First-principles data

Q: What does r²SCAN give for Sr3Ni4Ir2 in C2/m (remark: metallic, and in good metals electrons carry most of the heat)?
A: The bulk over shear modulus is 2.26, the longitudinal sound speed is 3.86 km/s, the transverse sound speed is 2.04 km/s, the mean sound speed is 2.28 km/s, the Debye temperature is 250 K and the minimum lattice thermal conductivity is 0.60 W/(m K).